Zn4CuNi5 [P4/mmm, #123] by DFT (r2SCAN) => Vzz(Cu) 0.70 ×10²¹ V/m², EFG asymmetry parameter η at the Cu site 0.00, absolute value of eQV_zz/h at the copper nucleus 3.73 MHz, maximum copper nuclear quadrupole resonance (NQR) frequency 1.87 MHz
La2GeSi2 [C2/m, #12] by DFT (r2SCAN) => Vzz(Ge) -11.9 ×10²¹ V/m², EFG asymmetry parameter η at the Ge site 0.38, absolute value of eQV_zz/h at the germanium nucleus 56.3 MHz, maximum germanium nuclear quadrupole resonance (NQR) frequency 9.27 MHz